Calculated properties

With r2SCAN meta-GGA, we obtain for H_i defect in amorphous In-Si oxide, cation ratio In:Si = 5:1 (Δμ = 0 relative to ½H$_2$, E$_F$ = CBM, sample 6 with 155 atoms) (remark: a learned potential made the glass; not checked against measurements) an E$_f$ at the most stable site (q = +1) of -1.59 eV and a formation energy E$_f$ at the most favorable site for charge -1, with the -1 state restricted to the hydride of 0.88 eV. Calculations on interstitial H in amorphous In-Zn oxide (In:Zn = 2:1) (168-atom sample no. 6, Fermi level at the conduction band minimum, against ½H2) with r2SCAN meta-GGA (remark: a learned potential made the glass; not checked against measurements; corrected for the glass's own relaxation) yield an E$_f$ at the most stable site (q = +1) of -1.53 eV. Calculations on interstitial H in amorphous In-Ga-Mg-O with an In:Ga:Mg atomic ratio of 1:1:1 (Δμ = 0 relative to ½H$_2$, E$_F$ = CBM, sample 3 with 154 atoms) with HISS (remark: a learned potential made the glass; not checked against measurements) yield an E$_f$ at the most stable site (q = +1) of -0.30 eV and a formation energy E$_f$ at the most favorable site for charge -1, with the -1 state restricted to the hydride of 0.17 eV. Calculations on interstitial H in amorphous In-Sn oxide (In:Sn = 9:1) (mean over samples, Fermi level at the conduction band minimum, against ½H2) with HSE06 (relaxed in HSE06) (remark: a learned potential made the glass; not checked against measurements) yield an E$_f$ at the most stable site (q = +1) of -1.57 eV and a formation energy E$_f$ at the most favorable site for charge -1, with the -1 state restricted to the hydride of 1.29 eV. With HISS, we obtain for interstitial H in amorphous In-Ga-Zn-O with an In:Ga:Zn atomic ratio of 5:1:6 (Δμ = 0 relative to ½H$_2$, E$_F$ = CBM, sample 7 with 162 atoms) (remark: a learned potential made the glass; not checked against measurements; includes a lasting rearrangement of the glass) a formation energy of the charge -1 defect at its most stable site as an OH group with two electrons trapped alongside of -0.71 eV. With HSE06 hybrid DFT, we obtain for interstitial H in amorphous In-Ga-Sn-Zn oxide (In:Ga:Sn:Zn = 2:1:1:2) (145-atom sample no. 3, Fermi level at the conduction band minimum, against ½H2) (remark: a learned potential made the glass; not checked against measurements) an E$_f$ at the most stable site (q = +1) of -0.97 eV and a formation energy E$_f$ at the most favorable site for charge -1, with the -1 state restricted to the hydride of 0.53 eV. Calculations on V_O in a-In-Ga-Zn-O (In:Ga:Zn = 3:1:1) (Δμ = 0 relative to ½O$_2$, E$_F$ = CBM, sample 7 with 168 atoms) with HSE06 hybrid DFT (remark: a learned potential made the glass; not checked against measurements) yield an E$_f$ at the most stable site (q = +2) of 1.29 eV.